With r2SCAN+rVV10, we obtain for the reaction O-H* + SnMe4 → O-SnMe3* + CH4 (first ligand exchange) on α-cristobalite SiO₂(101) with a single-silanol surface concentration of 4.9 × 10¹⁴ cm⁻² (cell area 1.63 nm²) a slab HOMO energy vs. vacuum before reaction of -8.31 eV, an energy of the slab's lowest unoccupied state relative to the vacuum level before reaction of -1.59 eV and a μz(TS) − μz(initial surface) per cell with z pointing out of the surface of 0.68 e Å.